Relaxed structures from a DFT study of the step WCl5 → WCl4* + Cl* on bare Ru(0001)

They can include metastable forms, forms that only their symmetry keeps from distorting, and reference structures, such as a clean host or a free molecule. Many lattices were held, and may come from another functional. Learned potentials proposed many of the starting structures, and made any amorphous part.

A slab (5 Cl, 64 Ru and 1 W atoms), relaxed in r2SCAN+rVV10 with the first 32 atoms held:
70
Lattice="10.788 0 0 -5.394 9.3427 0 0 0 20" pbc="T T F"
Ru 0 1.557 4.75
Ru 2.697 1.557 4.75
Ru 5.394 1.557 4.75
Ru 8.091 1.557 4.75
Ru -1.348 3.893 4.75
Ru 1.349 3.893 4.75
Ru 4.046 3.893 4.75
Ru 6.743 3.893 4.75
Ru -2.697 6.229 4.75
Ru 0 6.229 4.75
Ru 2.697 6.229 4.75
Ru 5.394 6.229 4.75
Ru -4.045 8.564 4.75
Ru -1.348 8.564 4.75
Ru 1.349 8.564 4.75
Ru 4.046 8.564 4.75
Ru 1.349 0.779 6.876
Ru 4.045 0.779 6.876
Ru 6.743 0.779 6.876
Ru 9.44 0.779 6.876
Ru 0 3.114 6.876
Ru 2.697 3.114 6.876
Ru 5.394 3.114 6.876
Ru 8.091 3.114 6.876
Ru -1.348 5.45 6.876
Ru 1.349 5.45 6.876
Ru 4.046 5.45 6.876
Ru 6.743 5.45 6.876
Ru -2.697 7.786 6.876
Ru 0 7.786 6.876
Ru 2.697 7.786 6.876
Ru 5.394 7.786 6.876
Ru 0.008 1.536 9.038
Ru 8.109 1.536 9.015
Ru 2.706 1.569 9
Ru 5.404 1.561 9.007
Ru -1.347 3.878 8.991
Ru 1.358 3.882 8.996
Ru 4.05 3.883 9.004
Ru 6.752 3.889 9.005
Ru -2.696 6.224 9.013
Ru 0.015 6.233 8.99
Ru 2.709 6.224 8.998
Ru 5.395 6.24 9.03
Ru -1.338 8.549 8.997
Ru 4.053 8.543 9.013
Ru -4.025 8.57 8.968
Ru 1.347 8.565 8.954
Ru 4.083 0.794 11.026
Ru 6.709 0.783 11.04
Ru 0.01 3.126 11.043
Ru 2.724 3.088 11.036
Ru 5.407 3.099 11.035
Ru 8.05 3.105 11.037
Ru -1.333 5.429 11.049
Ru 6.758 5.416 11.041
Ru -2.681 7.79 11.047
Ru -0.001 7.818 11.042
Ru 1.399 0.784 11.061
Ru 9.432 0.813 11.142
Ru 1.328 5.439 11.05
Ru 4.071 5.43 11.092
Ru 2.576 7.765 11.122
Ru 5.486 7.76 11.174
Cl 0.009 4.665 12.993
Cl -3.878 8.58 13.031
W 3.715 8.011 13.056
Cl 4.339 5.709 13.508
Cl 9.324 0.972 13.565
Cl 2.382 7.753 14.934

A slab (5 Cl, 64 Ru and 1 W atoms), relaxed in rev-vdW-DF2 with the first 32 atoms held:
70
Lattice="10.788 0 0 -5.394 9.3427 0 0 0 20" pbc="T T F"
Ru 0 1.557 4.75
Ru 2.697 1.557 4.75
Ru 5.394 1.557 4.75
Ru 8.091 1.557 4.75
Ru -1.348 3.893 4.75
Ru 1.349 3.893 4.75
Ru 4.046 3.893 4.75
Ru 6.743 3.893 4.75
Ru -2.697 6.229 4.75
Ru 0 6.229 4.75
Ru 2.697 6.229 4.75
Ru 5.394 6.229 4.75
Ru -4.045 8.564 4.75
Ru -1.348 8.564 4.75
Ru 1.349 8.564 4.75
Ru 4.046 8.564 4.75
Ru 1.349 0.779 6.876
Ru 4.045 0.779 6.876
Ru 6.743 0.779 6.876
Ru 9.44 0.779 6.876
Ru 0 3.114 6.876
Ru 2.697 3.114 6.876
Ru 5.394 3.114 6.876
Ru 8.091 3.114 6.876
Ru -1.348 5.45 6.876
Ru 1.349 5.45 6.876
Ru 4.046 5.45 6.876
Ru 6.743 5.45 6.876
Ru -2.697 7.786 6.876
Ru 0 7.786 6.876
Ru 2.697 7.786 6.876
Ru 5.394 7.786 6.876
Ru 0.006 1.538 9.043
Ru 8.108 1.538 9.02
Ru 2.705 1.57 9.005
Ru 5.404 1.561 9.013
Ru -1.348 3.879 8.998
Ru 1.358 3.883 9.002
Ru 4.048 3.883 9.009
Ru 6.753 3.891 9.01
Ru -2.697 6.225 9.017
Ru 0.015 6.233 8.996
Ru 2.709 6.224 9.004
Ru 5.396 6.239 9.033
Ru -1.337 8.549 9.003
Ru 4.054 8.545 9.02
Ru -4.028 8.571 8.975
Ru 1.346 8.565 8.961
Ru 4.081 0.792 11.043
Ru 1.396 0.79 11.078
Ru 6.71 0.783 11.056
Ru 0.012 3.124 11.06
Ru 2.723 3.088 11.054
Ru 5.406 3.1 11.051
Ru 8.049 3.109 11.055
Ru -1.338 5.434 11.066
Ru 1.332 5.441 11.067
Ru 4.069 5.432 11.105
Ru 6.76 5.417 11.057
Ru -2.677 7.787 11.062
Ru -0.002 7.82 11.056
Ru 2.582 7.767 11.133
Ru 9.432 0.812 11.159
Ru 5.479 7.759 11.183
Cl 0.01 4.668 13.002
Cl -3.885 8.592 13.035
W 3.714 8.023 13.089
Cl 4.316 5.707 13.525
Cl 9.322 0.993 13.583
Cl 2.362 7.769 14.962

A slab (5 Cl, 64 Ru and 1 W atoms), relaxed in PBEsol with the first 32 atoms held:
70
Lattice="10.788 0 0 -5.394 9.3427 0 0 0 20" pbc="T T F"
Ru 0 1.557 4.75
Ru 2.697 1.557 4.75
Ru 5.394 1.557 4.75
Ru 8.091 1.557 4.75
Ru -1.348 3.893 4.75
Ru 1.349 3.893 4.75
Ru 4.046 3.893 4.75
Ru 6.743 3.893 4.75
Ru -2.697 6.229 4.75
Ru 0 6.229 4.75
Ru 2.697 6.229 4.75
Ru 5.394 6.229 4.75
Ru -4.045 8.564 4.75
Ru -1.348 8.564 4.75
Ru 1.349 8.564 4.75
Ru 4.046 8.564 4.75
Ru 1.349 0.779 6.876
Ru 4.045 0.779 6.876
Ru 6.743 0.779 6.876
Ru 9.44 0.779 6.876
Ru 0 3.114 6.876
Ru 2.697 3.114 6.876
Ru 5.394 3.114 6.876
Ru 8.091 3.114 6.876
Ru -1.348 5.45 6.876
Ru 1.349 5.45 6.876
Ru 4.046 5.45 6.876
Ru 6.743 5.45 6.876
Ru -2.697 7.786 6.876
Ru 0 7.786 6.876
Ru 2.697 7.786 6.876
Ru 5.394 7.786 6.876
Ru -4.025 8.571 8.948
Ru 1.344 8.565 8.937
Ru 0.006 1.538 9.015
Ru 8.107 1.537 8.995
Ru 2.706 1.57 8.978
Ru 5.404 1.561 8.985
Ru -1.348 3.877 8.972
Ru 1.358 3.882 8.977
Ru 4.05 3.884 8.984
Ru 6.752 3.89 8.984
Ru -2.698 6.225 8.992
Ru 0.013 6.233 8.97
Ru 2.708 6.226 8.982
Ru 5.396 6.241 9.009
Ru -1.338 8.549 8.976
Ru 4.052 8.542 8.997
Ru 1.4 0.788 11.027
Ru 4.081 0.795 10.991
Ru 6.708 0.782 11.004
Ru 0.008 3.129 11.012
Ru 2.726 3.086 11.002
Ru 5.407 3.1 10.999
Ru 8.048 3.107 11.003
Ru -1.335 5.428 11.014
Ru 1.323 5.436 11.018
Ru 6.758 5.413 11.008
Ru -2.676 7.791 11.015
Ru -0.003 7.821 11.007
Ru 9.428 0.809 11.101
Ru 4.07 5.433 11.06
Ru 2.566 7.764 11.084
Ru 5.489 7.758 11.14
Cl -0.001 4.665 12.905
Cl -3.887 8.601 12.93
W 3.741 7.985 13.014
Cl 4.289 5.675 13.435
Cl 9.336 0.94 13.487
Cl 2.528 7.767 14.968
